Computed values

Calculations on Mg on Ga's site next to Mn on Ga's site in wurtzite GaN in P63mc (charge -1, spin 2, about Cs symmetry, nucleus: Ga with 4 N at 1.92 to 1.96 Å, 3.18 Å from the atom with the most spin, mean of 2 alike) with DD-PBE0 on HSE06 geometries (remark: the isotropic part lacks core polarization) yield an isotropic hyperfine parameter a(⁶⁹Ga) of 26.6 MHz and an axial hyperfine coupling constant b of ⁶⁹Ga (with A∥ = a + 2b) of 1.64 MHz.

Calculations on an osmium-on-gallium substitution (Os(Ga)) in zincblende GaP in F-43m (charge 0, spin 1/2, about C3v symmetry, nucleus: Ga with 4 P at 2.36 to 2.40 Å, 3.82 Å from the atom with the most spin, mean of 6 alike) with PBEsol on HSE06 geometries (remark: the isotropic part lacks core polarization) yield an isotropic hyperfine parameter a(⁶⁹Ga) of 23.1 MHz and an axial hyperfine coupling constant b of ⁶⁹Ga (with A∥ = a + 2b) of 1.05 MHz.